With r²SCAN-D4//ωB97X-D3(BJ), we obtain for the gas-phase dissociative ionization e⁻ + GeCl2(PH3) → GeCl(PH3) + Cl⁺ + 2 e⁻ (remark: not checked against measurements) a thermochemical threshold at 0 K of 16.90 eV.